formula, space group, functional, remark, result
BaSrSe2O8, #148, HISS+SOC, -, C13 32.33 GPa; C33 47.22 GPa; C44 31.62 GPa; Hill-averaged Poisson ratio 0.307; isotropic aggregate VP 3.893 km s⁻¹; isotropic aggregate VS 2.055 km s⁻¹
KAlSbH, #160, WC, -, C13 9.13 GPa; C33 42.74 GPa; C44 10.40 GPa; Hill-averaged Poisson ratio 0.255; isotropic aggregate VP 3.999 km s⁻¹; isotropic aggregate VS 2.293 km s⁻¹
Fe4Al3Si, #123, PBEsol, -, C13 144.9 GPa; C33 313.9 GPa; C44 156.1 GPa; largest atomic spin magnetic moment 0.668 μB; Hill-averaged Poisson ratio 0.250; isotropic aggregate VP 7.738 km s⁻¹
NaLi3Se2, P-4m2, PBEsol, -, C13 17.92 GPa; C33 60.61 GPa; C44 14.47 GPa; Hill-averaged Poisson ratio 0.264; isotropic aggregate VP 4.453 km s⁻¹; isotropic aggregate VS 2.522 km s⁻¹
Hf2NiGa, #123, PBEsol, -, C13 118.6 GPa; C33 194.0 GPa; C44 57.60 GPa; direction-averaged Drude plasma frequency 4.447 eV; Drude ħω_p (ab-plane component) 4.379 eV; Drude plasma energy ħω_p along the c axis 4.582 eV
IrCuZnSn, #119, PBEsol, -, C13 137.4 GPa; C33 263.2 GPa; C44 70.02 GPa; Hill-averaged Poisson ratio 0.343; isotropic aggregate VP 4.506 km s⁻¹; isotropic aggregate VS 2.206 km s⁻¹
BaVNiP2, #119, PBEsol, -, C13 54.15 GPa; C33 108.4 GPa; C44 45.70 GPa; largest atomic spin magnetic moment 0.865 μB; Hill-averaged Poisson ratio 0.257; isotropic aggregate VP 5.139 km s⁻¹
Pb2TeI2, #166, rVV10, -, C13 16.37 GPa; C33 30.03 GPa; C44 12.61 GPa; Hill-averaged Poisson ratio 0.291
CdIn4P4Se, #160, PBEsol, -, C13 38.05 GPa; C33 116.3 GPa; C44 23.87 GPa; Hill-averaged Poisson ratio 0.307; isotropic aggregate VP 4.510 km s⁻¹; isotropic aggregate VS 2.380 km s⁻¹
MgGa2As2O7, #155, PBEsol, -, C13 16.91 GPa; C33 96.97 GPa; C44 1.20 GPa; Hill-averaged Poisson ratio 0.411
CaAg2S2, #164, PBEsol, -, C13 49.34 GPa; C33 103.8 GPa; C44 32.83 GPa; Hill-averaged Poisson ratio 0.313; isotropic aggregate VP 4.552 km s⁻¹; isotropic aggregate VS 2.375 km s⁻¹
KLuO2, #194, PBEsol, -, C13 35.61 GPa; C33 167.4 GPa; C44 35.51 GPa; Hill-averaged Poisson ratio 0.248; isotropic aggregate VP 4.984 km s⁻¹; isotropic aggregate VS 2.884 km s⁻¹
Li2RaPbSe4, #121, PBEsol, -, C13 22.08 GPa; C33 39.92 GPa; C44 14.61 GPa; Hill-averaged Poisson ratio 0.298; isotropic aggregate VP 3.046 km s⁻¹; isotropic aggregate VS 1.634 km s⁻¹
K5AuO2Te, #123, PBEsol, -, C13 14.78 GPa; C33 59.36 GPa; C44 7.88 GPa; Hill-averaged Poisson ratio 0.293; isotropic aggregate VP 3.395 km s⁻¹; isotropic aggregate VS 1.835 km s⁻¹
Co8Al3C, #89, PBEsol, -, C13 121.8 GPa; C33 153.2 GPa; C44 52.87 GPa; largest atomic spin magnetic moment 1.071 μB; Hill-averaged Poisson ratio 0.394; isotropic aggregate VP 5.388 km s⁻¹
RbNa4AuP2, R-3m, PBEsol, -, C13 5.57 GPa; C33 31.16 GPa; C44 6.62 GPa; Hill-averaged Poisson ratio 0.282; isotropic aggregate VP 3.158 km s⁻¹; isotropic aggregate VS 1.740 km s⁻¹
Cd2SnSiN4, #82, PBEsol, -, C13 131.6 GPa; C33 188.8 GPa; C44 93.73 GPa; Hill-averaged Poisson ratio 0.316; isotropic aggregate VP 6.063 km s⁻¹; isotropic aggregate VS 3.146 km s⁻¹
V3S4Se2, #156, rVV10, -, C13 19.83 GPa; C33 49.00 GPa; C44 14.35 GPa; largest atomic spin magnetic moment 0.771 μB; Hill-averaged Poisson ratio 0.229
TaNbMn2, #123, BEEF-vdW, -, C13 120.0 GPa; C33 446.1 GPa; C44 79.89 GPa; Hill-averaged Poisson ratio 0.298; isotropic aggregate VP 5.799 km s⁻¹; isotropic aggregate VS 3.108 km s⁻¹
LaTi2Mn3, #123, r²SCAN, doubtful, C13 43.72 GPa; C33 112.1 GPa; C44 34.29 GPa; largest atomic spin magnetic moment 3.845 μB; Hill-averaged Poisson ratio 0.239; isotropic aggregate VP 4.151 km s⁻¹
Ag2CuIn, #123, PBEsol, -, C13 93.09 GPa; C33 136.2 GPa; C44 42.91 GPa; direction-averaged Drude plasma frequency 8.470 eV; Drude ħω_p (ab-plane component) 8.575 eV; mean ρ0 × λ over crystal directions 8.685 10⁻¹⁶ Ω m²
NaZnSeH, #166, PBEsol, -, C13 20.45 GPa; C33 40.70 GPa; C44 20.00 GPa; Hill-averaged Poisson ratio 0.251; isotropic aggregate VP 4.018 km s⁻¹; isotropic aggregate VS 2.317 km s⁻¹
NaBeAs, #187, PBEsol, -, C13 4.29 GPa; C33 63.55 GPa; C44 10.41 GPa; Hill-averaged Poisson ratio 0.240
BeHg3S4, #121, PBEsol, -, C13 58.74 GPa; C33 85.42 GPa; C44 31.09 GPa; Hill-averaged Poisson ratio 0.348; isotropic aggregate VP 3.763 km s⁻¹; isotropic aggregate VS 1.816 km s⁻¹
MoRuIrO6, #156, PBEsol, -, C13 211.3 GPa; C33 492.8 GPa; C44 147.7 GPa; largest atomic spin magnetic moment 1.243 μB; Hill-averaged Poisson ratio 0.356; isotropic aggregate VP 6.809 km s⁻¹
HfZnGa2, #123, PBEsol, -, C13 71.06 GPa; C33 218.4 GPa; C44 67.36 GPa; direction-averaged Drude plasma frequency 6.323 eV; Drude ħω_p (ab-plane component) 6.224 eV; Drude plasma energy ħω_p along the c axis 6.517 eV
SrCdAsI, #166, rVV10, -, C13 14.30 GPa; C33 36.06 GPa; C44 9.66 GPa; Hill-averaged Poisson ratio 0.280
Cs2MgPbS4, #121, PBEsol+D3, -, C13 8.61 GPa; C33 87.85 GPa; C44 10.49 GPa; Hill-averaged Poisson ratio 0.279; isotropic aggregate VP 3.087 km s⁻¹; isotropic aggregate VS 1.710 km s⁻¹
ScSeF, #194, LDA, -, C13 63.29 GPa; C33 185.9 GPa; C44 72.19 GPa; Hill-averaged Poisson ratio 0.283; isotropic aggregate VP 6.134 km s⁻¹; isotropic aggregate VS 3.376 km s⁻¹
NaGaS2, #164, PBEsol, -, C13 23.94 GPa; C33 106.5 GPa; C44 25.36 GPa; Hill-averaged Poisson ratio 0.270; isotropic aggregate VP 5.437 km s⁻¹; isotropic aggregate VS 3.053 km s⁻¹
HfRh2Cu, #123, HSE06, -, C13 169.3 GPa; C33 291.5 GPa; C44 111.6 GPa; Hill-averaged Poisson ratio 0.304; isotropic aggregate VP 5.064 km s⁻¹; isotropic aggregate VS 2.687 km s⁻¹
Ti2TaNi, P4/mmm, HSE06, -, C13 135.8 GPa; C33 229.0 GPa; C44 95.44 GPa; Hill-averaged Poisson ratio 0.311; isotropic aggregate VP 5.450 km s⁻¹; isotropic aggregate VS 2.853 km s⁻¹